First-principles data

cubic SrVO3
functional: DFT (r2SCAN)
lattice constant a: 3.841 Å
density: 5.467 g/cm³
mean distance to the nearest neighbour: 2.080 Å
measured: a = 3.841 Å (perovskite, powder diffraction)

W2Si3C5 (No. 44), +1.5% uniaxial strain along [010]
functional: DFT (r2SCAN)
lattice constant a: 3.163 Å
lattice constant b: 15.72 Å
lattice constant c: 4.664 Å
density: 7.332 g/cm³
mean distance to the nearest neighbour: 1.927 Å
shortest distance from C to its first shell of neighbours: 1.902 Å

Zr3Ti2Si3 (No. 63), -1% biaxial strain in the (100) plane
functional: DFT (r2SCAN)
lattice constant a: 3.838 Å
lattice constant b: 11.18 Å
lattice constant c: 13.25 Å
density: 5.299 g/cm³
mean distance to the nearest neighbour: 2.593 Å
shortest distance from Zr to its first shell of neighbours: 2.788 Å

PtAg6 (No. 166), at 10 GPa
functional: DFT (r2SCAN)
lattice constant a: 4.482 Å
lattice constant c: 19.20 Å
density: 12.56 g/cm³
mean distance to the nearest neighbour: 2.731 Å
mean distance from the Pt site to its 8 nearest neighbours: 2.744 Å